{"formula": "AlGa2As2Sb", "sg": "P3m1, trigonal", "xc": "PBEsol", "bulk modulus B0 [GPa]": 61}
{"formula": "HfAu4", "sg": "I4/m, tetragonal", "xc": "PBEsol", "bulk modulus B0 [GPa]": 177}
{"formula": "ScAg2Zn", "sg": "Fm-3m, cubic", "xc": "optB88-vdW", "bulk modulus B0 [GPa]": 101}
{"formula": "Sr2Ag2HfSe5", "sg": "C2/m, monoclinic", "xc": "r2SCAN", "bulk modulus B0 [GPa]": 58}
{"formula": "PdPtS4Cl4", "sg": "P-1", "xc": "rVV10", "bulk modulus B0 [GPa]": 37}
{"formula": "MgY2GeN4", "sg": "I-42m", "xc": "PBEsol", "bulk modulus B0 [GPa]": 118}
{"formula": "ordered Mg2In0.5Ga0.5PN4", "sg": "Pm, monoclinic", "xc": "PBEsol", "bulk modulus B0 [GPa]": 156}
{"formula": "ordered Sc0.4Al0.6N", "sg": "Imm2, orthorhombic", "xc": "MACE-MPA-0 (machine-learned potential)", "bulk modulus B0 [GPa]": 164}
{"formula": "FrLuO2", "sg": "P6_3/mmc, hexagonal", "xc": "HSE06", "bulk modulus B0 [GPa]": 88}
{"formula": "ScGaAlN3", "sg": "P-3m1, trigonal", "xc": "PET-OMAD-S (machine-learned potential)", "bulk modulus B0 [GPa]": 225}
{"formula": "ordered ScZr0.25Ti0.75In", "sg": "C2/m, monoclinic", "xc": "PET-OMat-S (machine-learned potential)", "bulk modulus B0 [GPa]": 79}
{"formula": "ScCu4Zn", "sg": "F-43m", "xc": "PET-OMat-S (machine-learned potential)", "bulk modulus B0 [GPa]": 111}
{"formula": "In3Ga4As7", "sg": "R3m, rhombohedral", "xc": "PET-OMat-S+D3(BJ) (machine-learned potential)", "bulk modulus B0 [GPa]": 59}
{"formula": "IrPtCu2Al4", "sg": "P3m1", "xc": "PET-OMat-S (machine-learned potential)", "bulk modulus B0 [GPa]": 145}
{"formula": "SnTiSi2O7", "sg": "C2, monoclinic", "xc": "PBEsol", "bulk modulus B0 [GPa]": 133}
{"formula": "SnCuGe", "sg": "F-43m, cubic", "xc": "PET-OMAD-S (machine-learned potential)", "bulk modulus B0 [GPa]": 77}